DFT results

Q: What does r2SCAN give for K2NiPbO4 [P2/m]?
A: The formation energy is -1.3 eV per atom.

Task: estimate the PBEsol+D3(BJ) result for Cd3SnSTe3 [P3m1] (remark: doubtful: it includes the strain energy of another functional's geometry).
Answer: formation energy -0.3 eV per atom